{"compound": "SmAuSb2 (112) surface", "space_group": "#129", "method": "r²SCAN", "work function [eV]": 4.37}
{"compound": "Ni2Ru", "space_group": "Immm", "system": "(012) surface", "method": "r²SCAN", "work function [eV]": 4.98}
{"compound": "Ba3Ca4", "space_group": "I4/mmm", "system": "(110) surface", "method": "r²SCAN", "work function [eV]": 2.65}
{"compound": "NdMg4Ga2 (041) surface", "space_group": "#65", "method": "r²SCAN", "work function [eV]": 3.64}
{"compound": "CdSn2As2 (01-15) surface", "space_group": "#166", "method": "r2SCAN+rVV10", "work function [eV]": 4.24}
{"compound": "Nb8Os", "space_group": "I4/mmm", "system": "(110) surface", "method": "r²SCAN", "work function [eV]": 4.58}
{"compound": "Ti4Ir3 (001) surface", "space_group": "#2", "method": "r²SCAN", "work function [eV]": 4.06}
{"compound": "Fe7Co (01-18) surface", "space_group": "#166", "method": "r²SCAN", "work function [eV]": 4.89}
{"compound": "Fe5B2 (311) surface", "space_group": "#15", "method": "r²SCAN", "work function [eV]": 4.48}
{"compound": "Fe5Si", "space_group": "P-3m1", "system": "(10-13) surface", "method": "r²SCAN", "work function [eV]": 4.05}
{"compound": "GeTe (110) surface", "space_group": "#63", "method": "r2SCAN+D4", "work function [eV]": 4.22, "measured": "GeTe (R3m): work function = 4.8 eV (2e+20 carriers per cm³, p-type, from Al-Al2O3-GeTe junction, tunnelling)"}
{"compound": "ordered Hf0.5Ti0.5C (10-14) surface", "space_group": "#166", "method": "r²SCAN", "work function [eV]": 4.35}
{"compound": "Y11Ge10 (112) surface", "space_group": "#139", "method": "r²SCAN", "work function [eV]": 3.48}
{"compound": "Hf6ON (01-12) surface", "space_group": "#148", "method": "r²SCAN", "work function [eV]": 3.80}
{"compound": "WGe2 (001) surface", "space_group": "#139", "method": "r²SCAN", "work function [eV]": 4.58}
{"compound": "MgPd2Sb", "space_group": "Fm-3m", "system": "(111) surface", "method": "r²SCAN", "work function [eV]": 4.75}